DFT results

Task: estimate the r²SCAN+U result for NpAgTlCl6 (P-31c, trigonal).
Answer: formation enthalpy -1.58 eV/atom

Task: estimate the r²SCAN result for Pd6Ca2Ge (C2/m, monoclinic).
Answer: bare conduction-electron plasma energy E_p 3.63 eV, lowest principal unscreened plasma frequency 3.26 eV, quasi-static Q_LSPR (−ε_1/ε_2) at 633 nm 0.31, α_s (opaque sample) 39 %, T_lum (film thickness 10 nm) 29 % and width of the photon-energy range with hyperbolic dispersion 0.00 eV

Q: What does r²SCAN+U give for Mn4ZnO8 (R-3m, rhombohedral)?
A: The energy above the convex hull is 102 meV atom⁻¹ and the mass density is 4.65 g cm⁻³.

Task: estimate the r²SCAN+rVV10 result for BiCa4Te2I (I4/mmm, tetragonal).
Answer: V/N 32.9 Å^3/atom